First-principles data

- Ru2MgBa3O9 in P-3m1: r2SCAN vibrational free energy (50 K) 59 meV/atom, vibrational free energy (100 K) 57 meV/atom, vibrational free energy (200 K) 47 meV/atom, vibrational free energy (298 K) 28 meV/atom, vibrational free energy (600 K) -65 meV/atom, vibrational free energy (1000 K) -246 meV/atom
- InCa3N3 in Cmcm: r2SCAN vibrational free energy (50 K) 52 meV/atom, vibrational free energy (100 K) 50 meV/atom, vibrational free energy (200 K) 39 meV/atom, vibrational free energy (298 K) 19 meV/atom, vibrational free energy (600 K) -82 meV/atom, vibrational free energy (1000 K) -272 meV/atom
- calcium ferrite-type magnesium aluminum oxide in Pnma: r2SCAN vibrational free energy (50 K) 85 meV/atom, vibrational free energy (100 K) 85 meV/atom, vibrational free energy (200 K) 81 meV/atom, vibrational free energy (298 K) 72 meV/atom, vibrational free energy (600 K) 10 meV/atom, vibrational free energy (1000 K) -125 meV/atom
- Sr2ScGaSe5 in Cmc21: r2SCAN+rVV10 vibrational free energy (50 K) 26 meV/atom, vibrational free energy (100 K) 21 meV/atom, vibrational free energy (200 K) -2 meV/atom, vibrational free energy (298 K) -36 meV/atom, vibrational free energy (600 K) -183 meV/atom, vibrational free energy (1000 K) -438 meV/atom
- SnZrTe in P4/nmm: r2SCAN vibrational free energy (50 K) 24 meV/atom, vibrational free energy (100 K) 20 meV/atom, vibrational free energy (200 K) -3 meV/atom, vibrational free energy (298 K) -36 meV/atom, vibrational free energy (600 K) -184 meV/atom, vibrational free energy (1000 K) -440 meV/atom
- Nb8SrO14 in Pbam: r2SCAN vibrational free energy (50 K) 65 meV/atom, vibrational free energy (100 K) 64 meV/atom, vibrational free energy (200 K) 56 meV/atom, vibrational free energy (298 K) 40 meV/atom, vibrational free energy (600 K) -44 meV/atom, vibrational free energy (1000 K) -212 meV/atom
- manganese aluminum oxide in Imma: r2SCAN+U vibrational free energy (50 K) 79 meV/atom, vibrational free energy (100 K) 79 meV/atom, vibrational free energy (200 K) 74 meV/atom, vibrational free energy (298 K) 62 meV/atom, vibrational free energy (600 K) -5 meV/atom, vibrational free energy (1000 K) -149 meV/atom
- NiCoSi in Pnma: r2SCAN vibrational free energy (50 K) 46 meV/atom, vibrational free energy (100 K) 45 meV/atom, vibrational free energy (200 K) 34 meV/atom, vibrational free energy (298 K) 13 meV/atom, vibrational free energy (600 K) -90 meV/atom, vibrational free energy (1000 K) -284 meV/atom
- bismuth selenite in P21/c: r2SCAN vibrational free energy (50 K) 60 meV/atom, vibrational free energy (100 K) 57 meV/atom, vibrational free energy (200 K) 42 meV/atom, vibrational free energy (298 K) 20 meV/atom, vibrational free energy (600 K) -85 meV/atom, vibrational free energy (1000 K) -281 meV/atom
- Zn2CuBa2P3 in P63/mmc: r2SCAN vibrational free energy (50 K) 29 meV/atom, vibrational free energy (100 K) 25 meV/atom, vibrational free energy (200 K) 4 meV/atom, vibrational free energy (298 K) -27 meV/atom, vibrational free energy (600 K) -166 meV/atom, vibrational free energy (1000 K) -410 meV/atom
- HfRhBi in F-43m: r2SCAN vibrational free energy (50 K) 24 meV/atom, vibrational free energy (100 K) 19 meV/atom, vibrational free energy (200 K) -4 meV/atom, vibrational free energy (298 K) -38 meV/atom, vibrational free energy (600 K) -188 meV/atom, vibrational free energy (1000 K) -446 meV/atom
- SnY2Te4 in C2/m: r2SCAN+rVV10 vibrational free energy (50 K) 17 meV/atom, vibrational free energy (100 K) 9 meV/atom, vibrational free energy (200 K) -21 meV/atom, vibrational free energy (298 K) -63 meV/atom, vibrational free energy (600 K) -237 meV/atom, vibrational free energy (1000 K) -528 meV/atom
- RuCoBi2O8 in Cmmm: r2SCAN+U vibrational free energy (50 K) 60 meV/atom, vibrational free energy (100 K) 59 meV/atom, vibrational free energy (200 K) 49 meV/atom, vibrational free energy (298 K) 31 meV/atom, vibrational free energy (600 K) -60 meV/atom, vibrational free energy (1000 K) -238 meV/atom
- FeVP in Pnma: r2SCAN vibrational free energy (50 K) 55 meV/atom, vibrational free energy (100 K) 54 meV/atom, vibrational free energy (200 K) 45 meV/atom, vibrational free energy (298 K) 29 meV/atom, vibrational free energy (600 K) -62 meV/atom, vibrational free energy (1000 K) -239 meV/atom
- FrZnI3 in Cmc21: r2SCAN+rVV10 vibrational free energy (50 K) 11 meV/atom, vibrational free energy (100 K) -2 meV/atom, vibrational free energy (200 K) -42 meV/atom, vibrational free energy (298 K) -94 meV/atom, vibrational free energy (600 K) -299 meV/atom, vibrational free energy (1000 K) -631 meV/atom
- K2SbB3O8 in P21/c: r2SCAN vibrational free energy (50 K) 97 meV/atom, vibrational free energy (100 K) 96 meV/atom, vibrational free energy (200 K) 88 meV/atom, vibrational free energy (298 K) 74 meV/atom, vibrational free energy (600 K) 1 meV/atom, vibrational free energy (1000 K) -146 meV/atom
- RhMn in Pm-3m: r2SCAN vibrational free energy (50 K) 32 meV/atom, vibrational free energy (100 K) 29 meV/atom, vibrational free energy (200 K) 11 meV/atom, vibrational free energy (298 K) -17 meV/atom, vibrational free energy (600 K) -146 meV/atom, vibrational free energy (1000 K) -377 meV/atom
- CsIOF4 in Pnma: r2SCAN vibrational free energy (50 K) 43 meV/atom, vibrational free energy (100 K) 37 meV/atom, vibrational free energy (200 K) 15 meV/atom, vibrational free energy (298 K) -16 meV/atom, vibrational free energy (600 K) -152 meV/atom, vibrational free energy (1000 K) -390 meV/atom
- Ir2LaGe2 in P4/nmm: r2SCAN vibrational free energy (50 K) 26 meV/atom, vibrational free energy (100 K) 21 meV/atom, vibrational free energy (200 K) -2 meV/atom, vibrational free energy (298 K) -35 meV/atom, vibrational free energy (600 K) -182 meV/atom, vibrational free energy (1000 K) -436 meV/atom
- Al5Bi3O12 in Ia-3d: r2SCAN vibrational free energy (50 K) 72 meV/atom, vibrational free energy (100 K) 71 meV/atom, vibrational free energy (200 K) 62 meV/atom, vibrational free energy (298 K) 47 meV/atom, vibrational free energy (600 K) -35 meV/atom, vibrational free energy (1000 K) -198 meV/atom
- BeSnAsP in Cc: r2SCAN vibrational free energy (50 K) 50 meV/atom, vibrational free energy (100 K) 47 meV/atom, vibrational free energy (200 K) 34 meV/atom, vibrational free energy (298 K) 12 meV/atom, vibrational free energy (600 K) -95 meV/atom, vibrational free energy (1000 K) -295 meV/atom
- Pd3Rb2S4 in Fddd: r2SCAN vibrational free energy (50 K) 31 meV/atom, vibrational free energy (100 K) 26 meV/atom, vibrational free energy (200 K) 4 meV/atom, vibrational free energy (298 K) -29 meV/atom, vibrational free energy (600 K) -171 meV/atom, vibrational free energy (1000 K) -419 meV/atom
- ζ-vanadium(V) oxide: r2SCAN vibrational free energy (50 K) 78 meV/atom, vibrational free energy (100 K) 77 meV/atom, vibrational free energy (200 K) 69 meV/atom, vibrational free energy (298 K) 54 meV/atom, vibrational free energy (600 K) -26 meV/atom, vibrational free energy (1000 K) -186 meV/atom
- CoO2F2 in P2/c: r2SCAN+U+rVV10 vibrational free energy (50 K) 55 meV/atom, vibrational free energy (100 K) 51 meV/atom, vibrational free energy (200 K) 32 meV/atom, vibrational free energy (298 K) 5 meV/atom, vibrational free energy (600 K) -118 meV/atom, vibrational free energy (1000 K) -337 meV/atom